Formula & System & Method & Remark & Result \\
\hline
surface decomposition of CH₂NH* to CHNH* + H* on the Si termination of TiSi₂(111) in the C54 phase & - & optB88-vdW//rev-vdW-DF2 & not checked against measurements & ΔE_rxn (species adsorbed separately) 0.10 eV \\
Rh(C₂H₅)Cl₂(ads) → RhCl₂(ads) + C₂H₅(ads) on mixed-terminated (Al/Rh) RhAl(110) & - & r2SCAN+rVV10//rev-vdW-DF2 & this method puts whole depositions too far uphill & ΔE_rxn (species adsorbed separately) -0.05 eV \\
reaction Ir(acac)3* + O* → Ir(acac)2* + CH3C(O)2CHC(CH3)O* on Ir(211) & acac: acetylacetonate & RPBE//rev-vdW-DF2 & this method puts whole depositions too far uphill & ΔE_rxn (species adsorbed separately) -1.14 eV \\
Ru (0001), bare & reaction C6H13S* → C6H12 + SH* at a full inhibitor layer of hexanethiol (bound by HexSH → C6H13S* + ½ H2; 5.7 per nm²), slab cell with a surface area of 1.57 nm² & RPBE//r2SCAN+rVV10 & r2SCAN+rVV10 missed its lab check on layers' densities and losses & reaction energy ΔE, products in the adsorbed state 1.31 eV \\
the reaction CHCHO* → CHCO* + H* on Mo(111) & - & RPBE//rev-vdW-DF2 & not checked against measurements & ΔE_rxn (species adsorbed separately) -0.21 eV \\
the reaction CHNH* → HCN* + H* on Al/Ni-terminated NiAl(110) & - & r2SCAN+rVV10//rev-vdW-DF2 & not checked against measurements & ΔE_rxn (species adsorbed separately) 0.10 eV \\
bare W(110) & reaction Ta(NMe2)5 → Ta(NMe2)4* + NMe2* (Ta(NMe2)5 = pentakis(dimethylamido)tantalum) at a full inhibitor layer of butanethiol (bound by BuSH → C4H9* + S* + ½ H2; 2.7 per nm²), less one molecule per cell,, 1.48 nm² cell & r2SCAN+rVV10 & not checked against measurements; a product has no bond to the surface, and might desorb; the inhibitors move aside, over an unknown barrier & reaction energy from the separated reactants to the adsorbed products -0.66 eV \\
2×1-reconstructed clean Si(001) & reaction AsCl3(g) → AsCl2* + Cl* (dissociative adsorption; the two halves go to opposite ends of two neighbouring dimers) at whichever two nearby dimer atoms give the lowest path (bare Si and bare Si), lateral cell area of 2.36 nm² & rev-vdW-DF2//r2SCAN+rVV10 & not checked against measurements & reaction energy at the most stable site found, from separated reactants to product -3.03 eV \\
*CH₂OH → *HCHO + *H over Cu(111) & - & RPBE//rev-vdW-DF2 & not checked against measurements & ΔE_rxn (species adsorbed separately) 0.07 eV \\
dissociation of SiCl₄* into SiCl₃* and Cl* on the Si-terminated TiSi(210) surface (lattice parameters b < c < a) & - & RPBE//rev-vdW-DF2 & not checked against measurements & ΔE_rxn (species adsorbed separately) -1.22 eV \\
amorphous SiO₂ with a free OH density of 1.4 nm⁻² & etch step (*O)3SiF + HF(g) → (*O)2SiF2 + *OH (HF breaking the Si-O back bond), Si site with initial bond lengths Si-F 1.58 Å and Si-O 1.63, 1.63, 1.65 Å, breaking the 1.65 Å bond, 1.45 nm² cell & HSE06-D3(BJ)//r2SCAN+rVV10 with a ωB97M-V cluster correction & not checked against measurements; one patch of a glass that a learned potential made; one site of one small amorphous model; other bonds change too; the surface is metastable, as it has a lower form & relative energy of the product (separated reactants = 0) -2.07 eV \\
clean TiN (100) facet & reaction [CH3O]* + Ru(EtCp)2 → EtCp* + [CH3O]Ru(EtCp) (Ru(EtCp)2 = bis(ethylcyclopentadienyl)ruthenium) at a full inhibitor layer of trimethoxy(propyl)silane (bound by Si(nPr)(OMe)3 → SiC5H13O2* + CH3O*; 1.7 per nm²), less one molecule per cell,, slab cell with a surface area of 1.78 nm² & rev-vdW-DF2//r2SCAN+rVV10 & not checked against measurements & net reaction energy with reactants and products at infinite separation 2.35 eV \\